Formula  Space group  System  Theory  Remark  Result
wurtzite GaN with Ca on 16.7% of the cation sites and Si on 16.7% of the cation sites  -  stress-free, one quasi-random Ga32Ca8Si8N48 cell, uniform polarization reversal through the layered hexagonal structure  GGA-PBEsol  not checked against measurements  transition-state energy for polarization switching, relative to the initial polar state 379.3 meV per formula unit; relative energy of the reversed state (initial state = 0, dopants not redistributed) -2.1 meV per formula unit; ferroelectric polarization Ps along c, half of the total reversal 2P_s 127.2 μC/cm²
Ni in place of one Si atom in the top plane of the Ni/Si-terminated NiSi(111) surface  -  axes b < a < c, Ni relaxes off the site  BEEF-vdW on rescaled rev-vdW-DF2 geometries  the same calculation in rev-vdW-DF2 missed its lab check on pure metals; a host atom moved far off its site  E_f(Ni_Si) referenced to solid Si and FM bulk Ni 0.53 eV; segregation energy ΔE_seg referenced to a like site 4.9 Å beneath the surface (negative values favour this site) -0.73 eV
hexagonal HfOsSi  P-62m, hexagonal  -  r²SCAN  not checked against measurements; the lattice has imaginary phonons at 295 K in one or more functionals  percentage Hf s character of the projected density of states at the Fermi level 2 %; Hf p contribution to the projected density of states at the Fermi level 1 %; Hf-d fraction of the projected DOS at the Fermi energy 36 %; percentage Os s character of the projected density of states at the Fermi level 1 %; Os p contribution to the projected density of states at the Fermi level 3 %; Os-d fraction of the projected DOS at the Fermi energy 40 %
the reaction NH2NH* → NH2N* + H* on Ni(111)  -  -  rev-vdW-DF2  this method missed its lab check  forward activation barrier from the adsorbed reactant 1.15 eV
aqueous species Ge(OH)5⁻  -  trig. bipyramidal, 2S + 1 = 1  ωB97M-V/SMD//B3LYP-D4 with 12 explicit outer waters  -  mean IAO-derived total charge carried by the outer-shell waters -0.31 e
peroxide defect formed by hole self-trapping (charge state +2) in amorphous In-Ga-Zn-O (In:Ga:Zn = 5:1:3)  -  on atoms within a few Å of an O site at the top of the valence band, originally bonded to Zn at 1.89 Å, In at 2.07 Å, In at 2.24 Å, In at 2.24 Å, Fermi level at the conduction band minimum, against the perfect film  r²SCAN  a learned potential made the glass; not checked against measurements, and a related check on crystals missed; one site in one model; the holes would rather be in the valence band  E_form, charge state +2 2.33 eV
a-InGaZnO4  -  O atom (neighbours Ga at 1.89 Å (which has 4 O), In at 2.12 Å (6 O), Zn at 2.17 Å (4 O), In at 2.19 Å (5 O); 2.78 Å from the defect) at an O vacancy (charge 0; the missing O was bonded to 1 In, 1 Ga and 2 Zn; nearest metals In at 1.7 Å, Zn at 1.9 Å, Zn at 2.1 Å, Ga at 2.6 Å and In at 3.3 Å), 1 eV line broadening, absolute energy scale set by the measured peak of ZnO  r2SCAN with a full core hole  not checked against measurements; a learned potential made the glass  O K-edge absorption cross section at the 1st of 2 peaks 1.38 Mb; oxygen K-edge photoabsorption cross section at peak 2 of 2 0.73 Mb
2H-MoS2  P63/mmc, hexagonal  complex formed by a Nb substitutional on Mo and a H interstitial defect, 2H polytype, at the measured lattice, charge 0, Cs symmetry, local vibrational mode: the 2nd highest of 3, a bend or wag of H across its bond to S  GGA-PBEsol  the structure may be metastable in r2SCAN  wave number within the harmonic approximation 532 1/cm